Computed values

At the r²SCAN level, Zn4P6N12S (I-43m, #217) (-4.5% uniaxial strain along [111]) (remark: doubtful) shows an electron effective mass m* of 0.82 mₑ. According to SevenNet-l3i5 (machine-learned potential), BaInVF6 (P312, #149) has a stiffness matrix element C11 of 13.66 GPa, a stiffness matrix element C12 of 62.25 GPa, a stiffness matrix element C13 of 9.66 GPa, a stiffness matrix element C33 of 14.69 GPa and a stiffness matrix element C44 of 5.37 GPa. At the AM05 level, WMo2Ni2 (I4mm, #107) shows an electronic DOS in a window of about ±0.2 eV centered on the Fermi energy of 0.379 states/eV per atom. At the PET-OMat-S (machine-learned potential) level, In2Ga2PSb3 (P-4m2, #115) shows a ΔEf of -0.13 eV per atom. According to PBEsol, SnReS4 (Pmma, #51) (remark: doubtful: the cells may differ in a second way, such as a distortion that only some of them made, so their differences needn't come from the stated change) has a ΔEf of -0.25 eV per atom. At the HSE06+BSE level, La2CrAlO6 (P4/mmm, #123) (remark: not the ground state; doubtful) shows a binding energy of the first direct exciton of 2.097 eV. At the HSE06 level, RbPbCl3 (I4/mcm, #140) shows a density of 3.818 g/cm^3, an average nearest-neighbor distance ⟨dNN⟩ of 2.985 angstrom, a lattice constant a of 7.786 angstrom, a length of lattice vector c of 11.45 angstrom and a minimum distance from Pb to any other atom of 2.863 angstrom. At the r2SCAN+D3(BJ)-ATM level, Hf3Ti3CN2 (P31m, #157) shows a ΔEf of -1.17 eV per atom. According to LDA, Zr5Se6Te4 (P-3m1, #164) (remark: doubtful: it includes the strain energy of another functional's geometry) has a ΔEf of -1.15 eV per atom. According to MACE-MPA-0 (machine-learned potential), ZrRhAu (I4mm, #107) has a volume per atom of 18.2 Å³/atom. At the LDA level, InB5P3Sb3 (P3m1, #156) shows an electronic DOS in a window of about ±0.4 eV centered on the Fermi energy of 0.151 states/eV per atom. According to PBEsol, AgIn3As2S2 (P-4m2) has a volume per atom of 25.9 Å³/atom. According to BEEF-vdW, Zr2WNb2C5 (R-3m, #166) (remark: doubtful: it includes the strain energy of another functional's geometry) has a ΔEf of -0.59 eV per atom. According to PBEsol, Ir2Ni4Al2C (P4/mmm, #123) has a ΔEf of -0.38 eV per atom. According to rVV10, C10H8Br2Cl2N2Pd (P-1) (at 2 GPa) (remark: without LO-TO splitting) has a highest optical phonon frequency at Γ of 3181 cm^-1. According to PBEsol, Hf4V5 (I4/mmm, #139) has an electronic DOS in a window of about ±0.2 eV centered on the Fermi energy of 1.576 states/eV per atom, a DOS spin polarization near EF of 1.22 % and a maximum atom-resolved spin moment of 0.421 Bohr magnetons. According to r²SCAN, CaZrN2 (R-3m, #166) (on the lattice of SrZrN2) has an average nearest-neighbor distance ⟨dNN⟩ of 2.381 angstrom and an average of the 6 shortest interatomic distances from the Ca site of 2.605 angstrom. According to rev-vdW-DF2, alpha-TiPd has a theoretical band gap of 0.00 eV. At the HSE06 level, Y2Zn2Tl (P4/mbm, #127) shows a theoretical band gap of 0.00 eV. At the PBEsol level, Sc3CoIn2 (P4/mmm, #123) (at 10 GPa) (remark: doubtful) shows a maximum atom-resolved spin moment of 0.509 Bohr magnetons. At the HSE12 level, Rh6Zn3Al2Ga (Cmmm, #65) shows a theoretical band gap of 0.00 eV. According to HSE06, V7AlN2 (Fm-3m, #225) has a ΔEf of -0.62 eV per atom. According to PBEsol, Ba4Pt2AuZn (P-6m2, #187) (+2.4% biaxial strain in the (11-20) plane) has a theoretical band gap of 0.00 eV. According to SCAN+rVV10, Mn2Al (P-62m, #189) has a total magnetic moment per atom of 1.88 Bohr magnetons per atom.